Simulation summary

Within HSE06 with spin–orbit coupling, holes in Tl<sub>3</sub>V<sub>5</sub>O<sub>14</sub> (P31m) is found to have a thermoelectric power (TEP) at 900 K with doping of 1e+18 per cubic centimetre of 770 μV K⁻¹, a thermoelectric power (TEP) at 900 K with doping of 1e+19 per cubic centimetre of 571 μV K⁻¹, a thermoelectric power (TEP) at 900 K with doping of 1e+20 per cubic centimetre of 372 μV K⁻¹ and a thermoelectric power (TEP) at 900 K with doping of 1e+21 per cubic centimetre of 171 μV K⁻¹.